First-principles data

1. 4H-silicon carbide, substitutional Mg impurity at the Si site complexed with a substitutional Be impurity at the Si site (Mg$_{\mathrm{Si}}$–Be$_{\mathrm{Si}}$), hh configuration (hexagonal Si site + hexagonal Si site), total magnetic moment 2 μB for q = 0 and 1 μB for q = -1, metastable configuration for q = -1: HSE06 + one-dimensional multiphonon theory (remark: the spin is unsure; the carrier changes its orbital on the way; from an extrapolated curve; near or past the s-wave limit, so it only shows fast capture; such values missed their lab check badly, and real capture can be far faster) direct multiphonon-emission cross section for valence-band hole capture at 300 K, q = -1 1.4e-14 cm², direct multiphonon-emission cross section for valence-band hole capture at 150 K, q = -1 2.3e-14 cm², direct multiphonon-emission cross section for valence-band hole capture at 450 K, q = -1 1.3e-14 cm², hole capture coefficient C$_{p}$ at 300 K by direct multiphonon capture, initial charge state -1 1.3e-07 cm³/s, thermal activation energy of σ$_{p}$ near 300 K, hole capture by the defect in charge state -1 -0.01 eV
2. monoclinic HfO2 in P21/c, C on O's site next to Si on Hf's site, on the O site with 3 Hf neighbours at a mean 2.08 Å, net spin 1 μB at charge +3 and 0 μB at charge +2: HSE06 + one-dimensional multiphonon theory (remark: it has rearranged away from the named sites; the host also self-traps holes; the repulsion is overstated; such values missed their lab check badly, and real capture can be far faster) direct multiphonon-emission cross section for valence-band hole capture at 300 K, q = +2 3e-23 cm², direct multiphonon-emission cross section for valence-band hole capture at 450 K, q = +2 5.7e-22 cm², hole capture coefficient C$_{p}$ at 300 K by direct multiphonon capture, initial charge state +2 2e-16 cm³/s, thermal activation energy of σ$_{p}$ near 300 K, hole capture by the defect in charge state +2 0.19 eV
3. rutile TiO2 in P42/mnm, Fe on Ti's site, net spin 3 μB at charge +1 and 4 μB at charge 0: DD-r²SCAN + one-dimensional multiphonon theory with HSE06 coupling (remark: one charge is never the lowest (negative U); the spin is unsure; depends on the cell's size; the host also self-traps holes; from an extrapolated curve; other routes probably dominate; such values missed their lab check badly, and real capture can be far faster) direct multiphonon-emission cross section for valence-band hole capture at 300 K, q = 0 7.4e-18 cm²
4. hexagonal La2O3 in P-3m1, C on La's site, net spin 1 μB at charge 0 and 0 μB at charge -1, in a metastable form at charge 0: DD-r²SCAN + one-dimensional multiphonon theory with HSE06 coupling (remark: it has rearranged away from the named sites; one charge is never the lowest (negative U); one vibration describes it poorly; the host also self-traps holes; from an extrapolated curve; other routes probably dominate; such values missed their lab check badly, and real capture can be far faster) direct multiphonon-emission cross section for valence-band hole capture at 300 K, q = -1 2.7e-18 cm²
5. β-silicon nitride, N monovacancy complexed with a substitutional Hf impurity at the Si site (V$_{\mathrm{N}}$–Hf$_{\mathrm{Si}}$), at the N site with 3 Si neighbors (average distance 1.74 Å), spin moment 0 μB in the -1 charge state and 1 μB in the -2 charge state, with the -1 charge state in a metastable structure: HSE06 + one-dimensional multiphonon theory (remark: depends on where the coupling is taken; such values missed their lab check badly, and real capture can be far faster) electron trapping cross-section at 300 K, direct multiphonon mechanism, trap charge -1 before capture 1.7e-18 cm², electron trapping cross-section at 150 K, direct multiphonon mechanism, trap charge -1 before capture 1.9e-19 cm², electron trapping cross-section at 450 K, direct multiphonon mechanism, trap charge -1 before capture 5.5e-18 cm², electron capture coefficient C$_{n}$ at 300 K by direct multiphonon capture, initial charge state -1 2.4e-11 cm³/s, activation energy of the electron capture cross-section near 300 K, charge state -1 0.08 eV
6. diamond cubic silicon in Fd$\bar{3}$m, cubic, C interstitial complexed with Al at a substitutional site (C$_{\mathrm{i}}$–Al$_{\mathrm{Si}}$), total spin moment of 0 μB in the +1 charge state and 1 μB in the 0 charge state, with a metastable structure in the 0 charge state: r²SCAN + one-dimensional multiphonon theory with HSE06 coupling (remark: it has rearranged away from the named sites; the same atoms are lower as another defect; other routes probably dominate; such values missed their lab check badly, and real capture can be far faster) direct multiphonon-emission cross section for valence-band hole capture at 300 K, q = 0 5.4e-19 cm²
7. w-aluminum nitride, substitutional Pd impurity at the Al site (Pd$_{\mathrm{Al}}$), M$_{tot}$ = 2 μ_B at q = -1, M$_{tot}$ = 1 μ_B at q = -2: HSE06 + one-dimensional multiphonon theory (remark: other routes probably dominate; such values missed their lab check badly, and real capture can be far faster) electron trapping cross-section at 300 K, direct multiphonon mechanism, trap charge -1 before capture 2.2e-23 cm², electron trapping cross-section at 150 K, direct multiphonon mechanism, trap charge -1 before capture 2.1e-24 cm², electron trapping cross-section at 450 K, direct multiphonon mechanism, trap charge -1 before capture 1.4e-22 cm², electron capture coefficient C$_{n}$ at 300 K by direct multiphonon capture, initial charge state -1 4.6e-16 cm³/s, activation energy of the electron capture cross-section near 300 K, charge state -1 0.11 eV
8. ordered Hf$_{0.5}$Zr$_{0.5}$O$_{2}$ in Pc, monoclinic, H interstitial complexed with a substitutional C impurity at the O site (H$_{\mathrm{i}}$–C$_{\mathrm{O}}$), O site, CN = 2 Hf + 1 Zr, ⟨d⟩ = 2.11 Å, M = 1 μB (q = +2) and 0 μB (q = +1), metastable geometry for q = +1: HSE06 + one-dimensional multiphonon theory (remark: it has rearranged away from the named sites; one charge is never the lowest (negative U); the host also self-traps holes; depends on where the coupling is taken; such values missed their lab check badly, and real capture can be far faster) direct multiphonon-emission cross section for valence-band hole capture at 300 K, q = +1 1.1e-20 cm², direct multiphonon-emission cross section for valence-band hole capture at 150 K, q = +1 7.2e-22 cm², direct multiphonon-emission cross section for valence-band hole capture at 450 K, q = +1 9.2e-20 cm², hole capture coefficient C$_{p}$ at 300 K by direct multiphonon capture, initial charge state +1 8.4e-14 cm³/s, thermal activation energy of σ$_{p}$ near 300 K, hole capture by the defect in charge state +1 0.13 eV